Computed values

When NbSiTe in P4/nmm is calculated with r²SCAN+D4, the formation energy is -0.57 eV per atom.